| Formula | System | Method | Remark | Largest interstitial hole radius at 15% strain, measured to the nearest atom centre [Å] | Largest lateral slip between neighbouring atoms at 15% strain [Å] |
|---|---|---|---|---|---|
| substitutional Cl at the Σ5(310)[001] symmetric tilt grain boundary in fcc Cu | one Cl atom per 0.20 nm² of boundary, pulled along its normal at 0 K with the lateral lattice held, 40-site bicrystal 3.6 Å across at its narrowest with boundaries 12 Å apart, strain counted from the clean bicrystal's length | DFT (r2SCAN) | not fully relaxed | 2.2 | 1.3 |